{"compound": "TiAl₂Br₈", "space_group": "Pnnm", "system": "at 300 K", "method": "r²SCAN+U+rVV10", "third- to second-order force ratio F3/F2 in percent at classical thermal displacements": 21, "percent 4-phonon contribution to τ⁻¹ of heat-carrying phonons": 17, "percentage of κ_lat carried by phonon coherences": 15}
{"compound": "BiSc(BO3)2", "space_group": "R-3", "system": "at 600 K", "method": "DFT-r2SCAN", "third- to second-order force ratio F3/F2 in percent at classical thermal displacements": 20, "percent 4-phonon contribution to τ⁻¹ of heat-carrying phonons": 16, "percentage of κ_lat carried by phonon coherences": 27}
{"compound": "AlCoCuO₄", "space_group": "P4₁22", "system": "at 600 K", "method": "r²SCAN+U", "third- to second-order force ratio F3/F2 in percent at classical thermal displacements": 21, "percent 4-phonon contribution to τ⁻¹ of heat-carrying phonons": 5, "percentage of κ_lat carried by phonon coherences": 6}
{"compound": "Ca₂GeB₂O₇", "space_group": "P4̄2₁m", "system": "at 300 K", "method": "DFT-r2SCAN", "third- to second-order force ratio F3/F2 in percent at classical thermal displacements": 13, "percent 4-phonon contribution to τ⁻¹ of heat-carrying phonons": 4, "percentage of κ_lat carried by phonon coherences": 7}
{"compound": "Cu2SiSe2S", "space_group": "Cmc21", "system": "at 300 K", "method": "DFT-r2SCAN", "third- to second-order force ratio F3/F2 in percent at classical thermal displacements": 22, "percent 4-phonon contribution to τ⁻¹ of heat-carrying phonons": 13, "percentage of κ_lat carried by phonon coherences": 3}
{"compound": "Ga₂MgTeSe₃", "space_group": "P1", "system": "at 600 K", "method": "r²SCAN+rVV10", "third- to second-order force ratio F3/F2 in percent at classical thermal displacements": 26, "percent 4-phonon contribution to τ⁻¹ of heat-carrying phonons": 14, "percentage of κ_lat carried by phonon coherences": 3}
{"compound": "FeGd₃O₆", "space_group": "Cmc2₁", "system": "at 300 K", "method": "r²SCAN+U", "third- to second-order force ratio F3/F2 in percent at classical thermal displacements": 16, "percent 4-phonon contribution to τ⁻¹ of heat-carrying phonons": 5, "percentage of κ_lat carried by phonon coherences": 8}
{"compound": "Ba4Ga2Te2S5", "space_group": "P4/mbm", "system": "at 300 K", "method": "r²SCAN+rVV10", "third- to second-order force ratio F3/F2 in percent at classical thermal displacements": 19, "percent 4-phonon contribution to τ⁻¹ of heat-carrying phonons": 5, "percentage of κ_lat carried by phonon coherences": 7}
{"compound": "PdPbF₄", "space_group": "I4/mcm", "system": "at 300 K", "method": "DFT-r2SCAN", "third- to second-order force ratio F3/F2 in percent at classical thermal displacements": 21, "percent 4-phonon contribution to τ⁻¹ of heat-carrying phonons": 14, "percentage of κ_lat carried by phonon coherences": 17}
{"compound": "BaSbBr", "space_group": "P2₁/m", "system": "at 300 K", "method": "r²SCAN+rVV10", "third- to second-order force ratio F3/F2 in percent at classical thermal displacements": 23, "percent 4-phonon contribution to τ⁻¹ of heat-carrying phonons": 15, "percentage of κ_lat carried by phonon coherences": 3}
{"compound": "EuRbO₂", "space_group": "R3̄m", "system": "at 600 K", "method": "DFT-r2SCAN", "third- to second-order force ratio F3/F2 in percent at classical thermal displacements": 26, "percent 4-phonon contribution to τ⁻¹ of heat-carrying phonons": 20, "percentage of κ_lat carried by phonon coherences": 6}
{"compound": "double perovskite RuDySr₂O₆", "system": "at 600 K", "method": "DFT-r2SCAN", "third- to second-order force ratio F3/F2 in percent at classical thermal displacements": 21, "percent 4-phonon contribution to τ⁻¹ of heat-carrying phonons": 17, "percentage of κ_lat carried by phonon coherences": 31}
{"compound": "MnNbO4", "space_group": "C2/m", "system": "at 300 K", "method": "r²SCAN+U", "third- to second-order force ratio F3/F2 in percent at classical thermal displacements": 15, "percent 4-phonon contribution to τ⁻¹ of heat-carrying phonons": 5, "percentage of κ_lat carried by phonon coherences": 6}
{"compound": "Ga7AlSb8", "space_group": "F-43m", "system": "at 600 K", "method": "r²SCAN+rVV10", "third- to second-order force ratio F3/F2 in percent at classical thermal displacements": 24, "percent 4-phonon contribution to τ⁻¹ of heat-carrying phonons": 32}
{"compound": "Fe₈MnZn₃O₁₆", "space_group": "P4̄m2", "system": "at 300 K", "method": "r²SCAN+U", "third- to second-order force ratio F3/F2 in percent at classical thermal displacements": 17, "percent 4-phonon contribution to τ⁻¹ of heat-carrying phonons": 4, "percentage of κ_lat carried by phonon coherences": 3}
{"compound": "CdDyCsSe₃", "space_group": "Cmcm", "system": "at 300 K", "method": "r²SCAN+rVV10", "third- to second-order force ratio F3/F2 in percent at classical thermal displacements": 21, "percent 4-phonon contribution to τ⁻¹ of heat-carrying phonons": 16, "percentage of κ_lat carried by phonon coherences": 6}
{"compound": "Fe₃B₇O₁₄", "space_group": "Cc", "system": "at 300 K", "method": "r²SCAN+U", "third- to second-order force ratio F3/F2 in percent at classical thermal displacements": 11, "percent 4-phonon contribution to τ⁻¹ of heat-carrying phonons": 3, "percentage of κ_lat carried by phonon coherences": 5}
{"compound": "IrSn₃S₈", "space_group": "C2/m", "system": "at 300 K", "method": "r²SCAN+rVV10", "third- to second-order force ratio F3/F2 in percent at classical thermal displacements": 17, "percent 4-phonon contribution to τ⁻¹ of heat-carrying phonons": 5, "percentage of κ_lat carried by phonon coherences": 2}
{"compound": "MnMgBaS₃", "space_group": "Cmcm", "system": "at 300 K", "method": "DFT-r2SCAN", "third- to second-order force ratio F3/F2 in percent at classical thermal displacements": 20, "percent 4-phonon contribution to τ⁻¹ of heat-carrying phonons": 11, "percentage of κ_lat carried by phonon coherences": 12}
{"compound": "BaSi₂O₅", "space_group": "Pnma", "system": "at 300 K", "method": "DFT-r2SCAN", "third- to second-order force ratio F3/F2 in percent at classical thermal displacements": 14, "percent 4-phonon contribution to τ⁻¹ of heat-carrying phonons": 13, "percentage of κ_lat carried by phonon coherences": 14}
{"compound": "AgCrP₂O₈", "space_group": "P1̄", "system": "at 600 K", "method": "r²SCAN+U", "third- to second-order force ratio F3/F2 in percent at classical thermal displacements": 22, "percent 4-phonon contribution to τ⁻¹ of heat-carrying phonons": 19, "percentage of κ_lat carried by phonon coherences": 16}
{"compound": "BaSrGaGeN", "space_group": "P21/m", "system": "at 600 K", "method": "r²SCAN+rVV10", "third- to second-order force ratio F3/F2 in percent at classical thermal displacements": 28, "percent 4-phonon contribution to τ⁻¹ of heat-carrying phonons": 11, "percentage of κ_lat carried by phonon coherences": 10}
{"compound": "Zn₃BO₇P", "space_group": "Cm", "system": "at 600 K", "method": "DFT-r2SCAN", "third- to second-order force ratio F3/F2 in percent at classical thermal displacements": 20, "percent 4-phonon contribution to τ⁻¹ of heat-carrying phonons": 35, "percentage of κ_lat carried by phonon coherences": 59}
{"compound": "NiTa2O6", "space_group": "P42/mnm", "system": "at 600 K", "method": "r²SCAN+U", "third- to second-order force ratio F3/F2 in percent at classical thermal displacements": 20, "percent 4-phonon contribution to τ⁻¹ of heat-carrying phonons": 21, "percentage of κ_lat carried by phonon coherences": 26}